{"compound": "rhombohedral ordered In₀.₅Ga₀.₅As₀.₇₅Sb₀.₂₅", "space_group": "R3m", "system": "+0.75% uniaxial strain along [0001]", "method": "SevenNet-l3i5 (machine-learned potential)", "mean atomic volume [Å³/atom]": 28.4}
{"compound": "GeBi₂Te₄", "system": "2D slab", "method": "DFT (PBEsol)", "VBM depth below vacuum [eV]": 5.16}
{"compound": "tetragonal perovskite KNbO₃", "method": "DFT (PBEsol)", "total energy with respect to the Amm2 structure [meV atom⁻¹]": 1.15}
{"compound": "orthorhombic IF₃", "space_group": "Cmc2₁", "method": "rev-vdW-DF2", "remark": "doubtful", "mean atomic volume [Å³/atom]": 17.8}
{"compound": "NiClI", "system": "sheet, +0.5% biaxial strain in its plane", "method": "vdW-DF2", "maximum spin magnetic moment on a single atom [μB]": 1.386, "energy relative to the unstrained structure [meV atom⁻¹]": 0.366, "average in-plane stress σ2D (+ tensile, − compressive) [N/m]": 0.245}
{"compound": "tetragonal Li₂FeCoP₂", "space_group": "P4̄m2", "system": "-1% biaxial strain in the (001) plane", "method": "DFT (PBEsol)", "remark": "doubtful: the average over energy may be far from the value at the Fermi level itself, and can even change the other way", "mean density of states in a window of roughly ±0.2 eV centred on EF [states/eV per atom]": 0.236}
{"compound": "Ta3Nb3C2As4", "space_group": "P-3m1", "method": "DFT (PBEsol)", "E_f [eV per atom]": -0.33}
{"compound": "orthorhombic ordered Ga₀.₅Al₀.₅Sb₀.₂₅P₀.₂₅As₀.₅", "space_group": "Aem2", "system": "-4.5% biaxial strain in the (010) plane", "method": "r2SCAN meta-GGA", "directional harmonic mean hole mass ⟨1/mh*⟩⁻¹ [m0]": 0.196, "energy relative to the unstrained structure [meV atom⁻¹]": 49.07, "average in-plane stress (σxx + σyy)/2 (tensile > 0) [GPa]": -7.547}
{"compound": "Ga5AlP6", "space_group": "Cm", "system": "+0.75% shear strain between [001] and [010]", "method": "DFT (PBE)", "average nearest-neighbor distance [Å]": 2.380, "shortest Ga–neighbor distance in the first coordination shell [Å]": 2.380, "largest Ga–ligand distance in the first coordination shell [Å]": 2.389}
{"compound": "rhombohedral ordered AgCl₀.₅Br₀.₅", "space_group": "R3̄m", "system": "+3% biaxial strain in the (0001) plane", "method": "PET-OMat-S (machine-learned potential)", "energy relative to the unstrained structure [meV atom⁻¹]": 5.167, "average in-plane stress (σxx + σyy)/2 (tensile > 0) [GPa]": 1.140}
{"compound": "tetragonal LaRhGe₃", "space_group": "I4mm", "method": "PBE+SOC", "remark": "doubtful: it includes the strain energy of another functional's geometry", "E_f [eV per atom]": -0.76}
{"compound": "LaBi2FeO6", "space_group": "R3", "method": "PET-OMat-S (machine-learned potential)", "frequency of the lowest Γ-point optical mode (negative values denote imaginary frequencies) [cm^-1]": 75.45}